DFT results

| Formula | Space group | Theory | Density of states within about 0.4 eV of the Fermi energy [states/eV per atom] |
|---|---|---|---|
| monoclinic Ni₄TiZrSi₁₂ | C2/m, monoclinic | mBEEF | 0.397 |
| trigonal Al₂Cu₃Ag₂ | P3m1, trigonal | SCAN | 0.225 |